First-principles data

La,Ta-codoped polar orthorhombic HfO2 (Pca2₁) with 3.12% La and 3.12% Ta on the cation sites, zero stress, one Hf30LaTaO64 SQS supercell, coherent switching path through the t-phase / r2SCAN+rVV10 (remark: this method missed its lab check; real films switch at far lower fields) / intrinsic coercive field for forward switching, from the steepest slope of the energy path: 17.3 MV/cm / ideal coercive field from the steepest point of the switching energy profile, backward: 17.2 MV/cm
polar orthorhombic (Pca21) Hf0.5Zr0.5O2 with V on 6.25% of the cation sites and N on 3.12% of the anion sites, zero stress, one Hf15Zr15V2O62N2 SQS supercell, coherent switching path through the t-phase / r2SCAN+rVV10 (remark: this method missed its lab check; real films switch at far lower fields) / intrinsic coercive field for forward switching, from the steepest slope of the energy path: 11.0 MV/cm / ideal coercive field from the steepest point of the switching energy profile, backward: 16.0 MV/cm
polar o-Hf0.5Zr0.5O2 with 6.25% of the cations replaced by Al and 1.56% of the O sites left vacant as compensation, biaxially strained (-2%) (001) film, single Hf15Zr15Al2O63 SQS, coherent polarization reversal, O-crossing path through Pbcm (cation planes traversed) / LDA (remark: the same calculation in r2SCAN+rVV10 missed its lab check; real films switch at far lower fields) / intrinsic coercive field for forward switching, from the steepest slope of the energy path: 17.3 MV/cm / ideal coercive field from the steepest point of the switching energy profile, backward: 14.2 MV/cm
w-Al0.67Sc0.33N:Lu with Lu at 2.08% of cation sites, stress-free, single Al31Sc16LuN48 special quasirandom structure, collective polarization reversal through the hexagonal-BN-like intermediate / PBEsol (remark: the same calculation in r2SCAN+rVV10 missed its lab check; real films switch at far lower fields) / intrinsic coercive field for forward switching, from the steepest slope of the energy path: 8.6 MV/cm / ideal coercive field from the steepest point of the switching energy profile, backward: 8.9 MV/cm
w-GaN:B with B at 16.7% of cation sites, (0001) thin film, in-plane biaxial strain -3%, one Ga40B8N48 quasirandom supercell, homogeneous ferroelectric switching along the path through the planar h-BN-like configuration / PBEsol (remark: the same calculation in r2SCAN+rVV10 missed its lab check; real films switch at far lower fields) / intrinsic coercive field for forward switching, from the steepest slope of the energy path: 48.9 MV/cm / ideal coercive field from the steepest point of the switching energy profile, backward: 46.7 MV/cm
w-GaN:Y with Y at 8.33% of cation sites, (0001) thin film, in-plane biaxial strain -2%, one Ga44Y4N48 quasirandom supercell, homogeneous ferroelectric switching along the path through the planar h-BN-like configuration / LDA (remark: the same calculation in r2SCAN+rVV10 missed its lab check; real films switch at far lower fields) / intrinsic coercive field for forward switching, from the steepest slope of the energy path: 50.7 MV/cm / ideal coercive field from the steepest point of the switching energy profile, backward: 50.7 MV/cm
polar o-phase ZrO2 (Pca2_1) doped with Y on 6.25% of cation sites, with 1.56% of the O sites vacant for charge compensation and a further 3.12% vacant uncompensated, cell relaxed to zero stress, single Zr30Y2O61 SQS, all units switched together through Pbcm, oxygen penetrating the cation planes / LDA (remark: the same calculation in r2SCAN+rVV10 missed its lab check; real films switch at far lower fields) / intrinsic coercive field for forward switching, from the steepest slope of the energy path: 13.0 MV/cm / ideal coercive field from the steepest point of the switching energy profile, backward: 11.6 MV/cm
La,Al-codoped polar orthorhombic (Pca2_1) HfO2 with La on 3.12% and Al on 3.12% of the cation sites and compensating vacancies on 1.56% of the O sites, cell relaxed to zero stress, single Hf30LaAlO63 SQS, all units switched together through Pbcm, oxygen penetrating the cation planes / r2SCAN (remark: the same calculation in r2SCAN+rVV10 missed its lab check; real films switch at far lower fields) / intrinsic coercive field for forward switching, from the steepest slope of the energy path: 19.4 MV/cm / ideal coercive field from the steepest point of the switching energy profile, backward: 16.8 MV/cm
polar orthorhombic (Pca21) HfO2 with Ce on 6.25% of the cation sites, (111) film at +2% biaxial strain, one quasi-random Hf30Ce2O64 cell, uniform polarization reversal with oxygen crossing the cation planes, through Pbcm / PBEsol (remark: the same calculation in r2SCAN+rVV10 missed its lab check; real films switch at far lower fields) / intrinsic coercive field for forward switching, from the steepest slope of the energy path: 17.8 MV/cm / ideal coercive field from the steepest point of the switching energy profile, backward: 18.2 MV/cm
wurtzite GaN with Ca on 8.33% of the cation sites and Hf on 8.33% of the cation sites, stress-free, one quasi-random Ga40Ca4Hf4N48 cell, uniform polarization reversal through the layered hexagonal structure / r2SCAN+rVV10 (remark: this method missed its lab check; real films switch at far lower fields) / intrinsic coercive field for forward switching, from the steepest slope of the energy path: 31.6 MV/cm / ideal coercive field from the steepest point of the switching energy profile, backward: 28.6 MV/cm
polar orthorhombic (Pca21) Hf0.5Zr0.5O2 with Ge on 6.25% of the cation sites, (001) film at -3% biaxial strain, one quasi-random Hf15Zr15Ge2O64 cell, uniform polarization reversal with oxygen crossing the cation planes, through Pbcm / r2SCAN (remark: the same calculation in r2SCAN+rVV10 missed its lab check; real films switch at far lower fields) / intrinsic coercive field for forward switching, from the steepest slope of the energy path: 17.6 MV/cm / ideal coercive field from the steepest point of the switching energy profile, backward: 13.9 MV/cm
polar orthorhombic (Pca21) Hf0.5Zr0.5O2 with Ti on 6.25% of the cation sites, biaxially strained (-3%) (111) film, single Hf15Zr15Ti2O64 SQS, coherent polarization reversal, O-crossing path through Pbcm (cation planes traversed) / r2SCAN (remark: the same calculation in r2SCAN+rVV10 missed its lab check; real films switch at far lower fields) / intrinsic coercive field for forward switching, from the steepest slope of the energy path: 14.6 MV/cm / ideal coercive field from the steepest point of the switching energy profile, backward: 13.7 MV/cm
polar o-ZrO2 with 6.25% of the cations replaced by Gd and 1.56% of the O sites left vacant as compensation, biaxially strained (-1%) (111) film, single Zr30Gd2O63 SQS, coherent polarization reversal, O-crossing path through Pbcm (cation planes traversed) / LDA (remark: the same calculation in r2SCAN+rVV10 missed its lab check; real films switch at far lower fields) / intrinsic coercive field for forward switching, from the steepest slope of the energy path: 15.6 MV/cm / ideal coercive field from the steepest point of the switching energy profile, backward: 14.3 MV/cm
polar orthorhombic (Pca21) Hf0.5Zr0.5O2 with Te on 6.25% of the cation sites, stress-free, one quasi-random Hf15Zr15Te2O64 cell, uniform polarization reversal with oxygen crossing the cation planes, through Pbcm / r2SCAN+rVV10 (remark: this method missed its lab check; real films switch at far lower fields) / intrinsic coercive field for forward switching, from the steepest slope of the energy path: 17.3 MV/cm / ideal coercive field from the steepest point of the switching energy profile, backward: 17.4 MV/cm
polar orthorhombic (Pca21) HfO2 with Ti on 6.25% of the cation sites, biaxially strained (+1%) (111) film, single Hf30Ti2O64 SQS, coherent polarization reversal, O-crossing path through Pbcm (cation planes traversed) / r2SCAN+rVV10 (remark: this method missed its lab check; real films switch at far lower fields) / intrinsic coercive field for forward switching, from the steepest slope of the energy path: 16.5 MV/cm / ideal coercive field from the steepest point of the switching energy profile, backward: 17.3 MV/cm
polar o-ZrO2 with 6.25% of the cations replaced by Co and 3.12% of the O sites left vacant as compensation, zero stress, one Zr30Co2O62 SQS supercell, coherent switching path through the t-phase / r2SCAN (remark: the same calculation in r2SCAN+rVV10 missed its lab check; probably an upper bound; real films switch at far lower fields) / intrinsic coercive field for forward switching, from the steepest slope of the energy path: 7.1 MV/cm / ideal coercive field from the steepest point of the switching energy profile, backward: 3.3 MV/cm